formula; symmetry; case; method; remark; result
CuAuAgIn; Pmm2; -; SOGGA11; doubtful; refractive index at 589 nm 1.721
cubic Ag3PO4; -; uniaxial [001] strain of +0.8%; DFT-PBEsol; doubtful: the gap is so narrow that the bands may be crossed or inverted; calculated smallest direct gap 0.163 eV
ZnGeIn2O5; P3m1; -; DFT-HSE06; doubtful; hole mass (harmonic mean over directions) 1.702 m_e
Ti5Mo4Fe; P4/mmm; -; MS1; doubtful: it includes the strain energy of another functional's geometry; energy of formation -0.08 eV/atom
VAg6In; P4/mmm; -; DFT-PBEsol; not the ground state; "density of states within about 0.2 eV of the Fermi level 0.547 states/eV per atom; spin polarisation near the Fermi level 24.15 %; shear modulus (Hill average) 31.46 GPa; Young's modulus (Hill average) 86.25 GPa; elastic constant C11 133.8 GPa; elastic constant C12 96.37 GPa"
KCdPS4; I-4; -; SevenNet-0 (machine-learned potential); -; volume 30.3 Å³/atom
FeCo5Al4; P4/mmm; at 5 gigapascals; MACE-MPA-0 (machine-learned potential); -; volume 11.3 Å³/atom
Ta7Ir; Pm-3; -; vdW-DF-cx; -; density of states within about 0.2 eV of the Fermi level 0.865 states/eV per atom
Te; R-3; at 0.5 gigapascals; DFT-HSE06; -; change in volume -6.788 %
CH7In3O; P-1; -; r2SCAN+D3(BJ); -; volume 15.7 Å³/atom
Zr4TaC5; I4/m; -; PET-OMAD-S (machine-learned potential); -; volume 12.3 Å³/atom
CdHgZn2S4; I-42m; uniaxial [001] strain of -1%; DFT-PBEsol; -; "energy relative to the unstrained cell 0.296 meV/atom; uniaxial stress, positive in tension -0.398 GPa"
Ag2B2S3Se; P1; P1 order with 42% unlike pairs; DFT-PBEsol; -; mean electron mass 0.38 m_e
Ca2SiSe4; P21/m; -; MACE-MPA-0+D3(BJ) (machine-learned potential); -; volume 24.8 Å³/atom
Ni3Sn; P63/mmc; at 8 gigapascals; DFT-HSE06; -; density of states within about 0.2 eV of the Fermi level 0.295 states/eV per atom
Hg2GeSiAs4; P1; -; BEEF-vdW; doubtful: it includes the strain energy of another functional's geometry; energy of formation 0.19 eV/atom
Hg3GeO4; P1; -; DFT (LDA); -; hole mass (harmonic mean over directions) 1.175 m_e
Mo2Ru; I4/mmm; -; DFT-r2SCAN; -; "reflectance at 589 nm 59.04 %; refractive index at 589 nm 3.315; extinction coefficient at 589 nm 3.709; refractive index at 193 nm 1.019; extinction coefficient at 193 nm 3.273"
C7H3ClN2O2; P-1; at 1.5 gigapascals; r2SCAN+D3(BJ)-ATM; doubtful; mean electron mass 7.72 m_e
Bi2ScSbTe6; Pm; -; rVV10; -; energy of formation -0.43 eV/atom
AgBiSb2Te4; Cmmm; -; DFT-HSE06; -; calculated band gap 0.00 eV
Ti3Pt2NiSi3; P3m1; ε = +2% along [11-20], all other strain components zero; DFT-HSE06; -; calculated smallest direct gap 1.783 eV
Mn2Fe5Pd; Imm2; -; DFT-PBEsol; not the ground state; "density 9.568 g/cm³; mean distance to the nearest neighbour 2.382 Å; lattice constant a 2.491 Å; lattice constant b 15.95 Å; lattice constant c 4.328 Å; mean distance from the Pd site to its 12 nearest neighbours 2.528 Å"
Rb4TeSSe4; Cm; (100)-plane biaxial strain: +2.4%; MACE-MPA-0 (machine-learned potential); -; "energy relative to the unstrained cell 2.446 meV/atom; mean in-plane stress, positive in tension 0.422 GPa"